Q: What does HSE06 ΔSCF on r2SCAN geometries give for an In atom (with a share of the trapped electrons; neighbours O at 2.12, 2.16, 2.24 and 2.26 Å; nearest metal In at 2.92 Å; 2.81 Å from the defect) at interstitial H (charge -1; as a hydroxyl; nearest metals Zn at 2.5 Å, Zn at 2.6 Å, Zn at 2.6 Å, In at 2.7 Å and In at 2.8 Å) in amorphous In-Zn oxide (In:Zn = 2:1) (remark: not checked against measurements; a learned potential made the glass; it may ionize in a larger cell; metals trap two of the electrons, and in HSE06 such forms are almost never as stable as charge +1; without the cell's charged background, about 0.2 eV higher per unit of positive charge)?
A: The In 3d binding energy relative to the average for indium in the defect-free film is -0.29 eV.

Q: What does HSE06 ΔSCF on r2SCAN geometries give for substitutional technetium on the indium site in In1 P1 (charge 0, atom: In with 4 P at 2.56 to 2.60 Å, 4.1 Å from the defect) (remark: such values missed their lab check, which had only other elements; one k-point can split like atoms by about 0.3 eV)?
A: The In 3d core-level binding energy shift from the defect-free crystal is -0.09 eV.

Q: What does r2SCAN ΔSCF give for an In atom (with a share of the trapped electrons; neighbours O at 2.11, 2.14, 2.16 and 2.24 Å; nearest metal In at 2.75 Å; 4.32 Å from the defect) at interstitial H (charge -1; as a hydroxyl; nearest metals Ga at 2.5 Å, In at 2.7 Å, Ga at 2.9 Å, In at 2.9 Å and Ga at 3.1 Å) in a-In–Ga–Zn–O with cation ratio In:Ga:Zn = 2:3:1 (remark: not checked against measurements; a learned potential made the glass; metals trap two of the electrons, and in HSE06 such forms are almost never as stable as charge +1; without the cell's charged background, about 0.2 eV higher per unit of positive charge)?
A: The In 3d binding energy relative to the average for indium in the defect-free film is -0.32 eV.